Computed values

V_O filled by one H in amorphous In-Si-O, In:Si = 14:1, 5-site average, 4 In around the site by HSE06 hybrid DFT (remark: a learned potential made the glass; not checked against measurements; in r2SCAN it would probably ionise first at some sites) → E_a,min of the single hop from H on metal to hydroxyl, q = +1 1.01 eV, ΔE‡ of the lowest-barrier H hop among metals, defect charge +1 1.46 eV
(001)-stacked superlattice of perovskite-structured SrTiO3 and SrHfO3, (1,3) stacking, σ = 0, Pc, pseudocubic setting, a ≤ b by DFT (PBEsol) (remark: not checked against measurements) → lattice parameter a 4.045 Å, b 4.045 Å, c lattice parameter 4.017 Å, volume per f.u. 65.72 Å^3, avg. ∠M–X–M (X = anion linking MX₆ octahedra) 158.8 deg, max. cell-angle deviation from 90° 0.1 deg
Y_Nb in a-NbN, averaged over sites by r2SCAN meta-GGA (remark: not checked against measurements; a learned potential made the glass; sites were chosen for an easy hop of the host's atom) → impurity–vacancy binding energy with a neighboring V_Nb (positive values mean attraction) 0.54 eV, energy barrier for hopping into an adjacent Nb vacancy 0.61 eV, vacancy-mechanism activation energy referenced to Nb self-diffusion, ΔE_m − E_b with E_b positive for attraction -1.35 eV
amorphous In-Zn-O with In:Zn = 2:1, In atom (bonded to 6 O; 3.85 Å from the defect) at interstitial H (charge -1; as a hydroxyl; nearest metals In at 2.2 Å, In at 2.5 Å, Zn at 2.5 Å, In at 2.9 Å and Zn at 3.2 Å) by HSE06 on r2SCAN geometries (remark: such values missed their lab check, which had only other elements; a learned potential made the glass; it may ionize in a larger cell; metals trap two of the electrons, and in HSE06 such forms are almost never as stable as charge +1) → ¹¹⁵In NMR quadrupolar coupling parameter C_Q 46 MHz
Pd2Al3 [P-3m1], freestanding 0.49-nm-diameter nanowire oriented along the [2-1-10] direction, 5-atom Al3Pd2 repeat unit, axial transport at 300 K by r2SCAN meta-GGA (remark: not checked against measurements; partly reconstructed from the ideal cut) → ballistic conductance G_b with E_F shifted by -0.2 eV 2.94 G₀, ballistic conductance G_b with E_F shifted by -0.1 eV 3.00 G₀, ballistic conductance G_b with E_F shifted by +0.1 eV 3.00 G₀, ballistic conductance G_b with E_F shifted by +0.2 eV 2.92 G₀
Zr3Al [Pm-3m], zirconium atoms randomly occupying aluminum lattice sites, 5.8 defects per 100 lattice sites, i.e. 23% of the Al sublattice by DFT (PBEsol) → N(E_F) 1.0 states/(eV atom)
the first transition state in the aqueous cleavage of the B-N bond of B(NH2)2-NHB(NH2)2 (a cluster model of boron nitride) by H3PO4, 3 further explicit waters, etchant at 1 mol/L, associative path; at this point: B-O forms and H transfer by ωB97M-V/SMD//B3LYP-D4 → WBI of the B–N bond to the leaving group 1.05, central B atomic charge (IAO) 0.78 e, intrinsic atomic orbital (IAO) charge of the departing nitrogen -0.83 e, Wiberg bond order of the B–O bond being formed 0.24
Cu [Fm-3m], randomly placed Ru atoms on Cu sites, 5.8 per 100 lattice sites by DFT (PBEsol) → d_min(Ru–Ru) 2.39 Å, closest Ru···Cu contact 2.52 Å, d_min(Cu–Cu) 2.47 Å
Ga_As near the Al2O3/In0.5Ga0.5As(001) heterointerface on the cation-terminated face, 4.7 Å into the In0.5Ga0.5As from interface 2, the lower cation-terminated (001) face of In0.5Ga0.5As against Al2O3, at a site bonded to 2 Ga + 2 In, Fermi level at the VBM of In0.5Ga0.5As, against α-Ga and grey As by r2SCAN meta-GGA (remark: one site in one model; not checked against measurements) → defect formation energy in charge state +1 2.29 eV, defect formation energy in charge state -1 2.23 eV, defect formation energy in charge state -2 2.75 eV
layered hexagonal ZnO (layers constrained to be planar) doped with 4.17% Li on the cation sublattice and charge-compensated by 2.08% vacancies on the O sublattice, zero stress, one Zn46Li2O47 special quasirandom structure (SQS) by r2SCAN+rVV10 (remark: not checked against measurements) → relative energy with respect to the wurtzite phase 86.3 meV per formula unit
hydroxylated α-Al2O3(0001) (15.3 bridging OH/nm²), Al atom (bonded to 3 C, and to O of the surface) of intact adsorbed Al2Me6, adsorption density 0.73 nm⁻² by PBEsol ΔSCF on r2SCAN+rVV10 geometries (remark: its lab check passed, but had no case like this; partly dissociated, with a bond stretched by over 18%) → Al 2p3/2 binding energy shift relative to the substrate peak -0.18 eV
AlN(10-10), with one OH on each top Al and one H on each top N, band of the N-H stretch of hydrogen-bonded NH bonded to three Al (one mode per cell) at the reacting site after the step O-H* + HfCl4 → O-HfCl3* + HCl, 0.9 nm² cell by r2SCAN+rVV10 (remark: the product may have lower forms) → mean length of the bonds involved in the stretch 1.032 Å, longitudinal Cartesian force constant between the bonded atoms 35.6 eV/Å², H···O hydrogen-bond length 2.17 Å
LaF3(0001) surface, ligand transfer F* + BCl3 → Cl* + BFCl2, which hands Cl to a top La atom (originally bonded to 9 F), A = 1.33 nm² per surface cell by RPBE//r2SCAN+rVV10 (remark: not checked against measurements) → lowest bound-state energy found, referenced to the separated reactants -0.69 eV, ΔE_rxn from the most strongly bound state found to the separated products 0.21 eV
bilayer of GaSe-type GaInSe2 (Se-In-Ga-Se from the bottom) on SnSe2 in AbC AbbA stacking, registry given bottom first, anions in caps, strained to a shared lattice constant a by rev-vdW-DF2 with spin-orbit coupling (remark: not checked against measurements) → calculated band gap E_g 0.58 eV
wurtzite GaN [P63mc], Mg on Ga's site next to interstitial F, charge -1, spin 1/2, about Cs symmetry, nucleus: F with 1 Mg at 1.85 Å, part of the defect, 2.18 Å from the atom with the most spin by HSE06 hybrid DFT (remark: in a test radical the isotropic part was over 25% off the all-electron value) → isotropic ¹⁹F hyperfine coupling constant 279 MHz, anisotropic ¹⁹F hyperfine constant b (A∥ = a + 2b) 152 MHz
clean Ru(0001) surface, band of the symmetric N-H stretch of NH2 bonded to two Ru (2 modes per cell) at the reacting site after the step N2H4 → NH2* + NH2* (N2H4 dissociates at its N-N bond), A_cell = 1.0 nm² by rev-vdW-DF2 (remark: not checked against measurements; the product may have lower forms) → infrared intensity per cell for polarization perpendicular to the surface 0.6 km/mol
the gas-phase dissociative electron attachment e⁻ + ZnMe(SiCl3) → Zn(SiCl3) + CH3⁻ by CCSD(T)//ωB97X-D3(BJ) (remark: not checked against measurements) → minimum energy thermochemically required for the reaction at 0 K 3.07 eV
V2N [P-31m], C migration by the interstitial mechanism, on the way C takes a site of N and pushes that atom out, in the slowest direction, within the (001) plane by r2SCAN + harmonic transition-state theory (remark: not checked against measurements; the lowest interstitial has a host atom off its site, which may take a high barrier to reach; in the undisturbed crystal it would dissolve less, bind to vacancies more strongly and perhaps move faster; one saddle of the network is mostly a move of host atoms, with an assumed prefactor) → log10 diffusivity (m²/s, T = 100 °C) -43.0, log10 diffusivity (m²/s, T = 400 °C) -26.8, log10 diffusivity (m²/s, T = 800 °C) -19.4, effective activation energy of diffusivity, −k_B d(ln D)/d(1/T), at 400 °C 2.68 eV, log₁₀ of the diffusivity prefactor in m²/s at 400 °C -6.8
gas-phase dissociative ionization e⁻ + La(NH2)(OEt)2 → La(OEt)2 + NH2⁺ + 2 e⁻ by ωB97M-V//ωB97X-D3(BJ) (remark: not checked against measurements) → minimum energy thermochemically required for the reaction at 0 K 15.05 eV
reaction CpH* → (Cp)* + H* on Al-terminated D023-ZrAl3(110) by harmonic transition-state theory on optB88-vdW//rev-vdW-DF2 (remark: the same calculation in rev-vdW-DF2 missed its lab check on barriers) → decadic logarithm of the forward rate coefficient in s⁻¹ at 200 °C 4.6, decadic logarithm of the forward rate coefficient in s⁻¹ at 300 °C 6.1, decadic logarithm of the forward rate coefficient in s⁻¹ at 400 °C 7.2, 300 °C reverse rate constant per site at unit coverages, log10(k/s⁻¹) 2.7, log10 of the reactive uptake coefficient per gas-surface collision at T = 300 °C -0.9
bare Ta(110), Pt atom (in C8H13Pt; bonded to 3 C, and to 4 Ta of the surface) of reacted Pt(MeCp)Me3 (split into C8H13Pt (on Ta) and CH3 (on Ta)), coverage 0.81 per nm² by PBEsol ΔSCF on r2SCAN+rVV10 geometries (remark: not checked against measurements; other products may be lower; less sure for a transition metal in a compound) → core-level Pt 4f7/2 binding-energy shift (relative to Pt bonded to 8 C in gaseous Pt(MeCp)Me3, after adding the adsorbate-free surface's work function) -1.59 eV
SiO2(101) surface (α-cristobalite) bearing 4.9 OH/nm² as single silanols, reaction O-H* + Ni(EtCp)2 → O-Ni(EtCp)* + EtCpH (first ligand exchange), lateral cell area of 1.63 nm² by r2SCAN+rVV10 → new Ni-O bond length in the product 1.81 Å
one Cl atom on free-standing graphene with a six-atom hole (one ring) whose 6 rim atoms each carry one H by rev-vdW-DF2 on r2SCAN+rVV10 geometries (remark: barely checked against measurements) → energy relative to an adatom on the pristine sheet, at its deepest site -0.66 eV
γ-InSe (R3m) with Si on 6.25% of the In sites (1.1×10²¹ cm⁻³), bulk layered crystal, periodic array of neutral dopants, site beside 3 Se and 1 In (in its layer's upper half, along z), at the undoped r2SCAN+rVV10 lattice, a competing form, moved to the site beside 3 Se and 1 In (in its layer's lower half, along z), site symmetry 3m by r2SCAN+rVV10 (remark: not checked against measurements) → energy above the ground-state defect configuration with 3m site symmetry 0.00 eV, average bond length around Si 2.445 Å, distance from Si to its closest neighboring atom 2.366 Å, maximum Si–ligand bond length 2.681 Å, shift of Si away from its nominal lattice site 0.14 Å
bare Si0.5Ge0.5(100) in the p(2×2) buckled-dimer reconstruction, Cl atom (bonded to Mo, and to Si of the surface) of intact adsorbed MoO2Cl2, adsorption density 0.82 nm⁻² by r2SCAN ΔSCF on r2SCAN+rVV10 geometries (remark: not checked against measurements; one random arrangement of the alloy; at best metastable, as a reacted form is lower; less sure, as electrons probably drifted into a level that the hole pulls down) → Cl 2p3/2 BE shift (reference: Cl attached to Mo in MoO2Cl2 vapor) -2.01 eV, final-state contribution to the Cl 2p3/2 core-level shift relative to Cl bonded to Mo in gas-phase MoO2Cl2 -2.39 eV
h-BN [P63/mmc], O on N's site next to a vacancy of B, at the measured lattice, charge 0, spin 1, about C2v symmetry, nucleus: O with 2 B at 1.38 Å, part of the defect, 2.76 Å from the atom with the most spin by r2SCAN on HSE06 geometries (remark: in a test radical the isotropic part was over 25% off the all-electron value) → isotropic part of the ¹⁷O hyperfine tensor -22.3 MHz, ¹⁷O anisotropic HFCC A_aniso (A∥ = A_iso + 2A_aniso) -4.07 MHz
Si(100)-(2×1) slab with one NH2 at the same end of every dimer in a row and one H at the opposite end, surface Si atom (bonded to H and 2 Si, and to C of the adsorbate; 1.6 Å below the adsorbate-free surface's top heavy atom) beside reacted CO2 (inserted into a surface Si-Si bond), adsorption density 0.85 nm⁻² by r2SCAN+rVV10 (remark: other products may be lower) → silicon–hydrogen bond length 1.49 Å, internuclear distance of the silicon-silicon bond 2.35 Å, bond length between surface Si and adsorbate C 1.93 Å
c-indium sesquioxide, B on the O site, +5 charge state, B relaxes to an interstitial-like position next to the vacated site by r2SCAN meta-GGA → d(B–O) for the 2 closest O neighboring B or its starting site 1.47 Å, k_stretch(B–O) for the 2 nearest O neighbouring B or its starting site 12.0 eV/Å², interatomic distance from B to its 3rd nearest O among the neighbours of B and of its original site 1.50 Å, stretching constant k(B–O) for the 3rd nearest O among atoms neighboring B or its starting site 8.6 eV/Å², d(B–O) for the 4th closest O atom among the neighbours of B and of its initial site 1.51 Å, longitudinal spring constant between boron and its 4th nearest oxygen atom among the neighbors of its relaxed and initial positions 7.8 eV/Å²
hexagonal lanthanum(III) oxide, O self-interstitial, q = 0, 6-fold coordinated O site, Ci symmetry (nearly C2h) by PBEsol at r2SCAN's lattice → O-O bond distance at the defect site 1.452 Å
a-Si3N4 slab carrying 4.3 F and 4.3 NH per nm² of surface, etch step ClF3(g) → ClF2 (on a further N) + F (on the site's own Si), with none of the surface's bonds parted (the first reaction of ClF3 near the Si-N back bond of (*N)SiF3; once the site has reacted with 2 HF), one Si whose initial neighbour distances are F 1.57, F 1.58, F 1.58, N 1.67 Å, in a 1.16 nm² cell by HSE06-D3(BJ)//r2SCAN+rVV10 (remark: r2SCAN+rVV10 missed its lab check on barriers; another bond may react more easily; its edge-sharing tetrahedra may be unusually reactive; one patch of a glass that a learned potential made; one site of one small amorphous model; the surface is metastable, as it has a lower form) → activation energy from the adsorbed state 0.06 eV, TS energy relative to isolated reactants -0.77 eV
o-hafnium dioxide [Pca2_1], N–Al complex (N_O–Al_Hf), charge -1, spin 1/2, on the O site with 3 Hf at a mean 2.10 Å, about C1 symmetry, nucleus: Al with 5 O at 1.92 to 2.09 Å and 1 N at 1.97 Å, part of the defect, 1.97 Å from the atom with the most spin by DD-PBE0 on HSE06 geometries (remark: the electron may be partly the host's own; the isotropic part lacks core polarization) → a_iso(²⁷Al) -36.6 MHz, ²⁷Al anisotropic hyperfine constant b (A∥ = a + 2b) 0.86 MHz
amorphous In-Ga-Zn oxide (In:Ga:Zn = 2:1:3), O atom (bonded to 3 In and 1 Zn; 3.37 Å from the defect) at interstitial H (charge -1; as H on metal; nearest metals Zn at 1.7 Å, Ga at 1.8 Å, In at 2.6 Å, Ga at 3.0 Å and Zn at 3.0 Å) by r2SCAN meta-GGA (remark: such values missed their lab check; a learned potential made the glass; usually not the lowest form at this charge; the sign means little, as η is near 1) → ¹⁷O quadrupolar coupling constant C_Q -2.09 MHz, EFG asymmetry parameter η 0.96